With HSE06-D3(BJ)//r2SCAN+rVV10, we obtain for the reaction CH3* + H* → CH4(g) (recombinative desorption) at the two atoms of one dimer (Si-CH3 and Si-H) on otherwise H-terminated Si(001)-(2×1) (A = 2.36 nm² per surface cell) (remark: not checked against measurements) a reaction energy to the separated products of 1.98 eV, a reaction energy ΔE before by-product desorption, products adsorbed of 1.78 eV and a desorption energy E$_{des}$ (gaseous product) of 0.20 eV.

Calculations on a surface Ru atom (bonded to 9 Ru, and to 2 O of the adsorbate; 0.1 Å above the adsorbate-free surface's top heavy atom; one of 2 alike) beside intact adsorbed RuO4 on clean Ru(0001) surface (0.99 nm⁻² coverage) with r2SCAN on r2SCAN+rVV10 geometries (remark: partly dissociated, with a bond stretched by over 18%; at best metastable, as a reacted form is lower) yield a ground-state Bader charge of Ru of 0.39 e and a final-state Bader charge of Ru, including the core-hole charge of 0.07 e.

With CCSD(T)//ωB97X-D3(BJ), we obtain for gaseous BHEt (name: ethylhydridoboron) an IP_ad of 6.86 eV.

Calculations on hydrogen loss from adsorbed CH$_3$NCH$_2$ (CH$_3$NCH$_2$* → CH$_3$NCH* + H*) on the Mo/Si-terminated (110) slab of tetragonal MoSi$_2$ with optB88-vdW//rev-vdW-DF2 (remark: the same calculation in rev-vdW-DF2 missed its lab check) yield an activation barrier relative to the adsorbed reactant of 0.60 eV and a transition-state energy relative to the gas-phase reactant of -1.48 eV.

Calculations on gaseous CoCp⁺ (quartet, cation of: (cyclopentadienyl)cobalt) with r2SCAN-D4//ωB97X-D3(BJ) (remark: the doublet is spin-contaminated, so the true gap may differ much) yield a change in electronic energy from quartet to doublet of 0.28 eV.

With r²SCAN, we obtain for tetragonal (P42/nmc) Hf0.5Zr0.5O2 with In on 12.5% of the cation sites and Ta on 12.5% of the cation sites (stress-free, one quasi-random Hf12Zr12In4Ta4O64 cell) (remark: not checked against measurements) a pseudocubic lattice parameter, shortest axis of 5.071 Å, an intermediate pseudocubic lattice parameter of 5.095 Å and a maximum pseudocubic lattice parameter of 5.308 Å.

With ωB97M-V/C-PCM//B3LYP-D4, we obtain for the aqueous cleavage of the Si-N bond of Si(NH2)2F-NHSiH3 (a cluster model of silicon nitride) by water (helped by ethylenediamine) (3 further explicit waters, etchant at 1 mol/L, a second alternative to the lowest path found, associative path) (remark: this method missed its lab check; ωB97M-V's Si-N barriers are far below those from measured etch rates) a ΔG‡(25 °C, largest rise from reactants or any earlier minimum) of 68.5 kJ mol⁻¹.

Calculations on a-In-Ga-Zn-O (In:Ga:Zn = 2:1:2) containing an H_i defect (charge -1, hydroxyl O bonded to In at 2.12 and 2.20 Å and Zn at 2.27 Å, next O at 1.73 Å from H) with r²SCAN (remark: a learned potential made the glass; this method's wavenumbers just missed their lab check) yield a harmonic vibrational frequency of the O-H stretch of 3255 cm^-1, an O–H bond length of 0.987 Å and a q$_{Bader}$(H) of 0.62 e.

With HSE06//r2SCAN+rVV10, we obtain for the removal of one surface atom as ZnBr2(g) on surface of amorphous InGaZnO$_4$, initially clean, with HBr adsorbed at an areal density of 7.7 nm⁻² (surface area of 1.16 nm² per cell) (remark: not checked against measurements; a rebuilt layer, which a real surface needn't reach; an upper bound; one patch of a glass that a learned potential made) a removal energy at the easiest site found, with any ligands taken from the surface of 1.20 eV.

With HSE06, we obtain for B on C's site next to a vacancy of C in 4H-SiC (P63mc) (in the lowest form on its migration path) (remark: a rival form or path lies close; not checked against measurements) a minimum principal component of the elastic dipole tensor, charge state -1, Fermi level at the valence band maximum (positive for expansion) of -10.3 eV, an elastic dipole P$_{mid}$ (intermediate eigenvalue, positive for outward expansion of the crystal), charge -1, E$_F$ = VBM of -0.3 eV and a largest elastic dipole eigenvalue at charge -1, Fermi energy at the valence-band maximum (positive if the lattice expands) of 21.6 eV.

Calculations on the gas-phase reaction Zr(NCO)$_4$⁻ → Zr(NCO)$_3$ + NCO⁻ with ωB97M-V//ωB97X-D3(BJ) (remark: not checked against measurements) yield a D(0 K) of 3.36 eV.

With ωB97M-V//ωB97X-D3(BJ), we obtain for gaseous NbEtCl4 (name: tetrachloro(ethyl)niobium) a C 2p component of the MO emptied upon vertical ionization of 45 %, a Cl 3p component of the MO emptied upon vertical ionization of 22 %, a Nb 4d component of the MO emptied upon vertical ionization of 20 %, a H 1s component of the MO emptied upon vertical ionization of 9 % and a r$_{rms}$ of the orbital vacated on vertical ionisation of 2.0 Å.

Calculations on tetragonal Ti$_2$Ga$_3$ (P4/m, #83) (structure optimized with r2SCAN) with r²SCAN yield a ballistic conductance per unit area across the (001) plane of 0.394 ×10¹⁵ S/m², a ballistic conductance per unit area across the (100) plane of 0.507 ×10¹⁵ S/m², a ballistic conductance per unit area across the (110) plane of 0.508 ×10¹⁵ S/m², a ballistic conductance per unit area across the (101) plane of 0.454 ×10¹⁵ S/m² and a ballistic conductance per unit area across the (111) plane of 0.469 ×10¹⁵ S/m².

Calculations on hexagonal 2H-MoS$_2$ (P63/mmc) with Mo sites 4.17% occupied by Ta (7.7×10²⁰ dopants/cm³) (non-SOC calculation, bulk layered phase, ordered array of charge-neutral dopants, undoped lattice constants from r2SCAN+rVV10) with TASK on r2SCAN+rVV10 geometries (remark: the same calculation in HSE06 missed its lab check) yield a hole conductivity effective mass of 0.860 m_0 and an unscreened plasma frequency of 1.11 eV.

With r²SCAN, we obtain for an O atom (bonded to 1 In and 2 Ga at 1.83 to 2.21 Å) in amorphous InGaZnO_x (In/Ga/Zn molar ratio 3/1/1) (quenched, defect-free, sample ID 3) (remark: such values missed their lab check; a learned potential made the glass) a ¹⁷O quadrupole coupling constant (C_Q) of 4.92 MHz and an electric-field-gradient (EFG) asymmetry η of 0.48.

With transition-state theory on HSE06-D3(BJ)//r2SCAN+rVV10 with a ωB97M-V cluster correction, we obtain for the etch step (*Ge)2(*GeH)GeH + HF(g) + H2O(g) → (*Ge)2GeHF + *GeH2 + H2O(g) (HF breaking the Ge-Ge dimer bond, with H2O as the proton's relay) on dimerized Ge(100)-(2×1) with one terminal Ge-H bond per dimer atom (simulation cell of 1.28 nm²) (remark: r2SCAN+rVV10 missed its lab check on barriers) a log base 10 of the per-second reaction rate constant of the adsorbed species at 25 °C of -14.1, a log base 10 of the per-second reaction rate constant of the adsorbed species at 250 °C of -3.0 and a log base 10 of the per-second reaction rate constant of the adsorbed species at 600 °C of 2.8.

With RPBE, we obtain for cubic Mo (Im$\bar{3}$m, #229) (biaxial tension, ε$_{xx}$ = ε$_{yy}$, σ$_{zz}$ = 0, z ⊥ (100)) a true stress averaged over the two in-plane directions at ε$_{biax}$ = 9% of 26.4 GPa and a true stress averaged over the two in-plane directions at ε$_{biax}$ = 10% of 23.6 GPa.

Calculations on the splitting of a free AsHBr$_2$ molecule into neutral AsHBr and Br fragments with ωB97M-V//ωB97X-D3(BJ) (remark: not checked against measurements) yield a bond dissociation energy D_0 of 2.49 eV.

With RPBE + transition-state theory with r2SCAN vibrations, we obtain for orthorhombic LuSi (Cmcm, #63) (stoichiometric composition) (remark: the same calculation in r2SCAN missed its lab check on diffusion in compounds; a lower path may exist) an activation energy for net-transport (not tracer) diffusion of Si along the a axis at 300 °C of 4.47 eV, a base-10 logarithm of the net-transport diffusion coefficient of silicon along [100], as distinct from its tracer value, in cm²/s at 100 °C of -60.1, a base-10 logarithm of the net-transport diffusion coefficient of silicon along [100], as distinct from its tracer value, in cm²/s at 300 °C of -39.0 and a base-10 logarithm of the net-transport diffusion coefficient of silicon along [100], as distinct from its tracer value, in cm²/s at 400 °C of -33.1.

Calculations on the Zn + La system (two neutral atoms in free space) (most stable electronic state found) with scalar-relativistic r2SCAN yield an excitation energy from the lowest to the next electron configuration found at 2.6 Å of 0.39 eV.

Calculations on Hf5Ir3 (P63/mcm) (r2SCAN structure) with r2SCAN with spin–orbit coupling yield a ballistic conductance per unit area across the (0001) plane of 0.401 ×10¹⁵ S/m², a ballistic conductance per unit area across the (10$\bar{1}$0) plane of 0.212 ×10¹⁵ S/m², a ballistic conductance per unit area across the (11$\bar{2}$0) plane of 0.213 ×10¹⁵ S/m² and a ballistic conductance per unit area across the (10$\bar{1}$1) plane of 0.354 ×10¹⁵ S/m².

Calculations on the reaction O-H* + Zr(NMe2)4 → O-Zr(NMe2)3* + HNMe2 (first ligand exchange) on OH-terminated β-Ga$_2$O$_3$(010) with 5.8 terminal OH/nm² plus 5.8 bridging OH/nm² (A = 1.37 nm² per surface cell) with r2SCAN+rVV10 (remark: this method missed its lab check on barriers; a barrierless path may exist; other bonds change too) yield an activation energy from the start of the reaction path of 0.18 eV, an apparent barrier referenced to separated reactants of -1.77 eV, a reverse barrier height with respect to the products in their adsorbed state of 0.91 eV and an effective energy barrier including the desorption step (largest climb from any state to any later state) of 0.97 eV.

Calculations on the capture of a free electron by vapor-phase MnCl(CO)$_2$ with dissociation to MnCl(CO)⁻ + CO with CCSD(T)//ωB97X-D3(BJ) (remark: not checked against measurements) yield a 0 K thermochemical threshold energy of -0.61 eV.

With scalar-relativistic r2SCAN, we obtain for an isolated pair of neutral He and Re atoms (lowest electronic state found, spin-unrestricted) a number of excess majority-spin electrons at a distance of 0.8 Å of 1, a number of excess majority-spin electrons at a distance of 0.9 Å of 1, a number of excess majority-spin electrons at a distance of 1 Å of 3, a number of excess majority-spin electrons at a distance of 1.1 Å of 3, a number of excess majority-spin electrons at a distance of 1.2 Å of 3 and a number of excess majority-spin electrons at a distance of 1.3 Å of 3.

With HSE06+rVV10 on r2SCAN+rVV10 geometries, we obtain for one Pt atom on free-standing pristine monolayer h-BN, at 4% biaxial tension (remark: not checked against measurements) an out-of-plane migration barrier through the layer from the landing site of 4.86 eV.

With PBEsol (partly with r2SCAN force constants) + 3- and 4-phonon and isotope scattering, we obtain for zinc-blende Ge$_{0.5}$Si$_{0.5}$ (ordered structure model) (remark: not checked against measurements; the real, disordered material conducts heat much less well) a mode-averaged phonon scattering rate at 300 K for a frequency of 0.5 THz of 0.72 ns⁻¹, a mode-averaged phonon scattering rate at 300 K for a frequency of 1 THz of 2.0 ns⁻¹, a mode-averaged phonon scattering rate at 300 K for a frequency of 1.5 THz of 2.8 ns⁻¹, a mode-averaged phonon scattering rate at 300 K for a frequency of 2 THz of 7.5 ns⁻¹, a mode-averaged phonon scattering rate at 300 K for a frequency of 3 THz of 34 ns⁻¹ and a mode-averaged phonon scattering rate at 300 K for a frequency of 4 THz of 35 ns⁻¹.

Calculations on Rh in an interstitial position in monoclinic HfO$_2$ (P2$_1$/c, #14) (total magnetic moment 0 μB for q = +3 and 1 μB for q = +2) with DD-r2SCAN (remark: a lower electronic state was found; such values missed their lab check) yield a free-to-bound emission linewidth at 0 K (electron capture in charge state +3) of 0.68 eV.

Calculations on the Ge + Pt system (two neutral atoms in free space) (lowest electronic state found, relative to the separated-atom limit) with scalar-relativistic CCSD(T) (remark: not checked against measurements; lacks spin-orbit coupling, which matters here) yield a two-body interaction energy at 1 Å separation of 196.2 eV, a two-body interaction energy at 1.1 Å separation of 122.2 eV, a two-body interaction energy at 1.2 Å separation of 74.70 eV, a two-body interaction energy at 1.3 Å separation of 44.50 eV, a two-body interaction energy at 1.4 Å separation of 25.45 eV and a two-body interaction energy at 1.5 Å separation of 13.37 eV.

Calculations on Heusler Ni$_2$CuSn (structure optimized with r2SCAN) with r2SCAN + Boltzmann transport with a constant mean free path (remark: this method missed its lab check; the lattice has imaginary phonons at 295 K in one or more functionals; the bands' parts of the mean Hall coefficient nearly cancel, so unequal scattering could change even its sign) yield an ordinary Hall coefficient for ω$_{cτ}$ ≪ 1 at 295 K (R$_H$ < 0 for electrons) of 0.090 ×10⁻¹⁰ m³/C.

Calculations on Rh(111) slab with a SiCl adsorbate layer (in-plane cell area 1.01 nm²) with r2SCAN+rVV10//rev-vdW-DF2 (remark: at best metastable in rev-vdW-DF2; may be far too high, as forms that rebuild the surface were set aside; the slab's lower magnetic state isn't used) yield a coverage-dependent average formation energy per adsorbate, θ = 10.9 nm⁻², relative to SiH$_4$, HCl and H$_2$ in the gas phase of -2.32 eV.

With PBEsol, we obtain for the Si vacancy on the Si-terminated C49-ZrSi$_2$(110) surface (lowest-energy displacement pattern found for the top atoms in the termination's own unit cell) (remark: the same calculation in r2SCAN missed its lab check on pure metals' adatoms; this form of the face wouldn't be stable in equilibrium) an energy barrier to migration parallel to [001] of 0.59 eV, an energy barrier for migration parallel to [001] from the lowest metastable minimum on the path of 0.38 eV and an E$_m$ (⊥ [001]) of 0.86 eV.

Calculations on MoF$_6$ adsorbate on a hydroxylated TiO$_2$(001) anatase surface with a terminal OH coverage of 4.7 per nm² (coverage 0.78 per nm², reacted: split into MoOF5 (with O from the surface, on Ti) and F (on Ti), 1 Mo-F bond opened) with RPBE-D3//r2SCAN+rVV10 (remark: not checked against measurements; the real surface's reconstruction is left out; other products may be lower) yield a reactive adsorption energy E$_{ads}$ vs. gas-phase adsorbate (more negative = stronger binding) of -1.67 eV.